Computed values

Crystal & Case & Functional & Remark & Energy of the crystal that it was cut from relative to the bulk monoclinic (P21/c) phase [meV per cation] \\
\hline
isolated slab with 4 metal-atom layers built from bulk antipolar Pbca HfO$_{2}$ in the (100) orientation & indexed on a 10.0 × 5.2 × 5.0 Å cell, bare & PBEsol on r2SCAN+rVV10 geometries & not checked against measurements & 42.3 \\